transition-state theory on ωB97M(2)//PBE0-D3(BJ) with Lindemann falloff gives the gas-phase reaction Al(Me-amd)I2 → Al(CH3)I2 + CH3NCNCH3 (Me-amd: N,N'-dimethylacetamidinate) (remark: the same calculation in ωB97M-V missed its lab check on main-group rates; the saddle lies below the separated products; a bond opens before this saddle, over an unknown barrier) an upper-limit log10 k (k in s⁻¹) at 300 °C with 100 Pa of N₂ as bath gas of -10.3.